{"formula": "BaGaTaO5", "sg": "C2/c", "xc": "PBEsol", "atomic volume [A^3/atom]": 14.4}
{"formula": "AgO", "sg": "I41/a", "xc": "r2SCAN", "softest optical mode frequency at q = 0 (negative if unstable) [cm⁻¹]": 44.41, "κl,avg (300 K) [W m-1 K-1]": 3.537, "κL (⊥ c, 300 K) [W m-1 K-1]": 3.379, "c-axis component of the lattice thermal conductivity tensor at 300 K [W m-1 K-1]": 3.852, "κl,avg (300 K, no isotope scattering) [W m-1 K-1]": 3.558}
{"formula": "AlZn2PdBa", "sg": "Imm2", "case": "under an applied pressure of 2 GPa", "xc": "r2SCAN", "length of lattice vector a [Å]": 4.559, "b-axis length [Å]": 4.464, "cell length c [Å]": 10.42, "calculated density [g/cm3]": 6.286, "average distance from each atom to its closest neighbor [Å]": 2.713, "average Al-site bond length (5 nearest neighbors) [Å]": 2.589}
{"formula": "hexagonal indium(III) nitride", "case": "biaxial ε∥ = -1.5%, (10-10) plane", "xc": "r2SCAN", "strain energy [meV/atom]": 5.246, "avg. in-plane stress (+ = tension) [GPa]": -3.436}
{"formula": "Y2La3Mg", "sg": "P4/mmm", "case": "uniaxial strain ε = +0.75% along [110]", "xc": "PBEsol", "atomic volume [A^3/atom]": 32.0}
{"formula": "GaSc3P4", "sg": "Pm", "xc": "r2SCAN", "average Sc-site bond length (4 nearest neighbors) [Å]": 2.593}
{"formula": "MgBe3O4", "sg": "Cm", "xc": "PET-OMAD-S (machine-learned potential)", "modulus of rigidity (Hill average) [GPa]": 85.04, "VRH Young's modulus [GPa]": 219.5, "frequency of the highest optical mode at Γ in the computed cell [cm⁻¹]": 865.4, "ΔH_mix relative to BeO (P63mc) and MgO (P63mc) [meV/atom]": 134.7, "ν_VRH": 0.290, "longitudinal sound velocity vl (polycrystalline) [km/s]": 9.872}
{"formula": "In2Ga3As4Sb", "sg": "Cm", "xc": "r2SCAN", "E_f [eV per atom]": -0.37}
{"formula": "NS2O", "sg": "P-1", "case": "under an applied pressure of 8 GPa", "xc": "HSE06+D3(BJ)", "calculated E_gap [eV]": 2.19}
{"formula": "Pd2RaBaO6", "sg": "P3m1", "xc": "PET-MAD-S 1.6 (machine-learned potential)", "atomic volume [A^3/atom]": 15.1}
{"formula": "Cs2TeN2", "sg": "R-3m", "xc": "PBEsol", "C13 [GPa]": 4.68, "C33 [GPa]": 34.74, "C44 [GPa]": 6.49, "ν_VRH": 0.267, "longitudinal sound velocity vl (polycrystalline) [km/s]": 2.266, "polycrystalline transverse sound velocity [km/s]": 1.278}
{"formula": "CuBa2O3", "sg": "Immm", "case": "biaxially strained by +1.5% in the (001) plane, cell otherwise fixed", "xc": "r2SCAN", "softest optical mode frequency at q = 0 (negative if unstable) [cm⁻¹]": 85.68}